formula, symmetry, functional, lowest optical phonon frequency at Γ (imaginary shown as negative) [1/cm]
Fr2CsAuF6, Fm-3m, PBEsol, -177.7